{"compound": "a free-standing (100) film of 6 cation layers cut from antipolar orthorhombic (Pbca) ZrO2", "system": "indexed on a 10.1 × 5.3 × 5.1 Å cell, with 2 × (O replaced by NH) on each face per 27 Å² cell", "method": "PBEsol on r2SCAN+rVV10 geometries", "remark": "not checked against measurements; sensitive to the arrangement of H", "size of the vacuum-level shift from one face to the other [eV]": 0.00}
{"compound": "freestanding Hf0.5Zr0.5O2 membrane with (001) faces and 6 cation layers, derived from the tetragonal P42/nmc polymorph", "system": "orientation given in the axes of a 3.6 × 3.6 × 5.2 Å cell, Hf planes alternating with Zr planes, 1 HF per surface, in-plane cell area 26 Å²", "method": "LDA on r2SCAN+rVV10 geometries", "remark": "not checked against measurements; the film left that phase as it relaxed, and what it became depends on the search; sensitive to the arrangement of H", "size of the vacuum-level shift from one face to the other [eV]": 0.00}
{"compound": "a free-standing (001) film of 6 cation layers cut from tetragonal (P42/nmc) HfO2", "system": "indexed on a 3.6 × 3.6 × 5.2 Å cell, with 1 H2O taken up on each face per 25 Å² cell", "method": "PBEsol on r2SCAN+rVV10 geometries", "remark": "not checked against measurements; the film left that phase as it relaxed, and what it became depends on the search; sensitive to the arrangement of H", "size of the vacuum-level shift from one face to the other [eV]": 0.00}